{"compound": "TiVC2", "space_group": "Pmmm, #47", "method": "GGA-PBE", "lowest q = 0 optical phonon frequency ν_opt (minus sign if imaginary) [cm^-1]": -218.3}